Simulation summary

## tetragonal Lu5In intermetallic (P4/mmm, No. 123)
SevenNet-0 (machine-learned potential) results
remark: without LO-TO splitting
highest Γ-point phonon frequency: 103 1/cm

## Cd2HgS2Te (Imm2)
DFT (LDA) results
remark: without LO-TO splitting
highest Γ-point phonon frequency: 286 1/cm

## Pd2In3 (P-3m1)
HSE03 results
remark: without LO-TO splitting
highest Γ-point phonon frequency: 175 1/cm

## tetragonal CdLa3Y2 intermetallic (P4/mmm, No. 123)
SevenNet-0 (machine-learned potential) results
remark: without LO-TO splitting
highest Γ-point phonon frequency: 102 1/cm

## tetragonal TlNa2PO4 (I-42m, No. 121)
AM05 results
remark: without LO-TO splitting
highest Γ-point phonon frequency: 938 1/cm

## orthorhombic MnMg4Se2Te3 (Imm2, No. 44)
DFT (r2SCAN) results
remark: not the ground state; without LO-TO splitting
highest Γ-point phonon frequency: 303 1/cm

## monoclinic GaBrI2 (Cm, No. 8)
r2SCAN+D3(BJ) results
remark: without LO-TO splitting
highest Γ-point phonon frequency: 299 1/cm

## monoclinic Sr5AsP7 (Cm, No. 8)
PET-OMat-S (machine-learned potential) results
remark: without LO-TO splitting
highest Γ-point phonon frequency: 417 1/cm

## cubic V6NiPt intermetallic (Pm-3, No. 200), constrained to the Ta6NiPt lattice
DFT (r2SCAN) results
remark: without LO-TO splitting
highest Γ-point phonon frequency: 177 1/cm

## monoclinic titanium niobium selenide (TiNbSe4) (P2/m, No. 10), (001) biaxial strain, ε = +2%
optB88-vdW results
remark: without LO-TO splitting
highest Γ-point phonon frequency: 284 1/cm

## orthorhombic strontium hafnium oxide (Sr2HfO4) (Pbam, No. 55), (001) biaxial strain, ε = -3%
PET-OMat-S (machine-learned potential) results
remark: without LO-TO splitting
highest Γ-point phonon frequency: 647 1/cm

## cubic cesium rubidium arsenide (CsRb2As) (Fm-3m, No. 225)
hybrid DFT (HSE06) results
remark: without LO-TO splitting
highest Γ-point phonon frequency: 83 1/cm

## tetragonal barium aluminum niobium oxide (Ba2AlNbO6) (P4/mmm, No. 123)
DFT (PBEsol) results
remark: without LO-TO splitting
highest Γ-point phonon frequency: 685 1/cm

## orthorhombic W2Mo2Al3Pt intermetallic (Cmm2, No. 35)
PET-OMat-S (machine-learned potential) results
remark: without LO-TO splitting
highest Γ-point phonon frequency: 378 1/cm

## tetragonal copper mercury lead sulfide (Cu2HgPbS4) (I-42m, No. 121)
DFT (r2SCAN) results
remark: without LO-TO splitting
highest Γ-point phonon frequency: 296 1/cm

## Ti2S2SeTe (P3m1), on the lattice of Zr2S2SeTe
r2SCAN+rVV10 results
remark: without LO-TO splitting
highest Γ-point phonon frequency: 295 1/cm